{"compound": "SiBrCl adsorbed on Si-terminated TiSi(210) (axes b < c < a)", "method": "rev-vdW-DF2", "nearest surface Ti distance from adsorbate Cl [Å]": 2.57, "nearest surface Ti distance from adsorbate Si [Å]": 2.43, "shortest bond between an Si atom of the adsorbate and an Si atom of the surface [Å]": 2.79, "nearest surface Ti distance from adsorbate Br [Å]": 2.73, "d_Cl–Si of the adsorbed species [Å]": 2.23, "d_Si–Br of the adsorbed species [Å]": 2.43}
{"compound": "reaction CH3C(CH2)CH2* → tmm* + H* on Mo/N-terminated β-Mo2N(001)", "system": "tmm: trimethylenemethane", "method": "harmonic transition-state theory on r2SCAN+rVV10//rev-vdW-DF2", "remark": "the same calculation in rev-vdW-DF2 missed its lab check on barriers; the program warned about an electronic state", "log10(k_rev/s⁻¹) at 300 °C, per site at unit coverages": 5.0}
{"compound": "clean (100)-oriented TiN surface", "system": "surface Ti atom (bonded to 5 N, and to 2 C of the adsorbate; 0.4 Å above the adsorbate-free surface's top heavy atom) beside intact adsorbed 3-hexyne, at a coverage of 0.86/nm²", "method": "r2SCAN+rVV10", "remark": "a bond of the surface opens", "smallest bond length d(Ti–N) [Å]": 2.16, "longest Ti-N bond distance [Å]": 2.56, "Ti–C(ads) bond length [Å]": 2.05}
{"compound": "Ag (metallic silver)", "space_group": "Fm-3m, no. 225", "system": "free-standing wire, 1.03 nm across and running along [110],, 14 atoms per unit cell, T = 300 K, transport along the wire axis", "method": "PBEsol + non-self-consistent spin-orbit coupling on rescaled r2SCAN geometries", "remark": "not checked against measurements", "ballistic conductance G_b [G₀]": 9.96, "conductance per unit cross-section in the ballistic limit [×10¹⁵ S/m²]": 0.950, "bulk-normalized ballistic conductance per area": 1.03, "conductivity relative to bulk at the same constant relaxation time": 0.973}
{"compound": "the gas-phase dissociative ionization e⁻ + Co(CO)(NO)(CNMe) → Co(NO)(CNMe)⁺ + CO + 2 e⁻", "system": "CNMe: methyl isocyanide", "method": "PBE0-D3(BJ)//ωB97X-D3(BJ)", "remark": "not checked against measurements; a ground state's spin is unsure", "thermodynamic threshold (T = 0 K) [eV]": 7.70}
{"compound": "amorphous oxide with a metal composition of In:Ga:Zn = 1:3:2", "system": "O atom (bonded to 2 Ga and 2 Zn; 3.81 Å from the defect) at an O vacancy (charge 0; the missing O was bonded to 2 In, 1 Ga and 1 Zn; nearest metals In at 1.8 Å, In at 1.9 Å, Ga at 2.2 Å, Zn at 2.5 Å and Ga at 3.6 Å)", "method": "LAK on r2SCAN geometries", "remark": "such values missed their lab check; a learned potential made the glass", "¹⁷O quadrupole coupling C_Q (eQV_zz/h) [MHz]": -2.68}
{"compound": "fluorinated β-Ga2O3(010) with 11.6×10¹⁴ F/cm²", "system": "reaction Ga(NMe2)* + F* + HNMe2(g) → Ga(NMe2)2* + HF(g) at a top Ga atom (originally bonded to 3 F and 2 O), 1.37 nm² slab cell", "method": "rev-vdW-DF2//r2SCAN+rVV10", "remark": "not checked against measurements; a state may be metastable; the surface is metastable, as it has a lower form", "reaction energy of ligand uptake [eV]": 0.39}
{"compound": "the reaction cyclo[CH2CH2CH2CHCHCH]* → chd* + H* on Si-terminated Mo5Si3(110)", "system": "chd: 1,3-cyclohexadiene", "method": "harmonic transition-state theory on RPBE//rev-vdW-DF2", "200 °C forward rate constant, log10(k/s⁻¹)": 6.4, "300 °C forward rate constant, log10(k/s⁻¹)": 7.5, "400 °C forward rate constant, log10(k/s⁻¹)": 8.3, "log10(k_rev/s⁻¹) at 300 °C, per site at unit coverages": 4.7}
{"compound": "decomposition of surface-bound MoO2Br2 to surface-bound MoOBr2 and O on Mo(110) with 10.7 coadsorbed H atoms per nm²", "system": "slab cell with a surface area of 1.12 nm²", "method": "harmonic transition-state theory on RPBE//rev-vdW-DF2", "remark": "the layer rearranges into a higher form than its reference, and a lower one may exist; may be too fast, as any rise to the separated fragments isn't counted", "log₁₀ of the reaction probability per gas-surface collision at 300 °C, without blocking by the layer": 0.0}
{"compound": "isolated neutral He–Se atom pair", "system": "lowest electronic state found, positive when Se carries the partial positive charge", "method": "scalar-relativistic r2SCAN", "dipole at 1.3 Å internuclear separation [D]": -1.16, "dipole at 1.4 Å internuclear separation [D]": -1.08, "dipole at 1.5 Å internuclear separation [D]": -0.99, "dipole at 1.6 Å internuclear separation [D]": -0.89, "dipole at 1.8 Å internuclear separation [D]": -0.96, "dipole at 2 Å internuclear separation [D]": -0.66}
{"compound": "transition state of the gas-phase reaction MoO2Br2 + B(OH)(OSiH3)2 → MoO2(OB(OSiH3)2)Br + HBr", "system": "singlet path; second reactant: a molecular model of boron's hydroxyl; surface modeled: silica", "method": "ωB97X-D3(BJ)", "remark": "another of the model's groups binds in the highest saddle, which may lie too low", "imag. freq. (abs. value) [cm-1]": 815, "r_Mo–O (extra reactant–reactant bond) [Å]": 2.49, "Mayer bond order of the extra molybdenum–oxygen bond connecting the two reactant fragments": 0.12, "total Hirshfeld charge of the reactant 1 fragment [e]": -0.02}
{"compound": "Ge–Si bond oxidation in Ge(OH)3-SiH3 (SiGe cluster model) by aqueous H2O2", "system": "stepwise oxidative pathway, 1 M etchant, 3 added explicit waters", "method": "r2SCAN-D4/SMD//B3LYP-D4", "remark": "this method missed its lab check; ωB97M-V's barriers for Ge and SiGe are far above those from measured etch rates", "maximum Gibbs energy rise from the reactants or any minimum to a later transition state at 25 °C [kJ mol⁻¹]": 59.6, "base-10 logarithm of the per-bond Eyring rate in s⁻¹ at 25 °C and an etchant concentration of 1 mol L⁻¹": 2.4}
{"compound": "alpha-titanium", "space_group": "P63/mmc, no. 194", "system": "substitutional Zr (Zr_Ti)", "method": "r2SCAN meta-GGA", "remark": "the same calculation in PBEsol missed its lab check", "lowest principal value of the force dipole tensor (positive when it dilates the crystal) [eV]": 4.3, "P_2, elastic dipole tensor eigenvalue with P_1 ≤ P_2 ≤ P_3 (positive for expansion) [eV]": 4.6, "P_1 (elastic dipole principal values ordered P_1 ≥ P_2 ≥ P_3, positive for dilatation of the crystal) [eV]": 4.6}
{"compound": "Heusler Cu2TiIn", "system": "cell and coordinates from the r²SCAN meta-GGA", "method": "LAK + Boltzmann transport with a constant mean free path", "remark": "the same calculation in r2SCAN missed its lab check", "weak-field ordinary Hall coefficient at 295 K [×10⁻¹⁰ m³/C]": -2.21}
{"compound": "a-InGaZnO4 (cooling rate 270 K/ps)", "system": "In atom (bonded to 4 O; 3.66 Å from the defect) at an O vacancy (charge +2; the missing O was bonded to 1 In, 1 Ga and 1 Zn; nearest metals In at 1.9 Å, Zn at 2.0 Å, Ga at 2.5 Å, Ga at 3.1 Å and Ga at 3.3 Å)", "method": "HSE06 on r2SCAN geometries", "remark": "such values missed their lab check, which had only other elements; a learned potential made the glass", "¹¹⁵In nuclear quadrupole coupling constant (C_Q) [MHz]": 297}
{"compound": "two H trapped at one O vacancy in amorphous In–Ga–Zn–O with an In:Ga:Zn cation ratio of 1:4:1", "method": "HSE06 hybrid DFT", "remark": "a learned potential made the glass; not checked against measurements; the RPA puts such levels lower in energy", "spread (1σ) of the +2/0 defect transition level over sites [eV]": 0.33, "standard deviation over sites of the transition level ε(+2/0), including any exothermic hop at each charge [eV]": 0.26}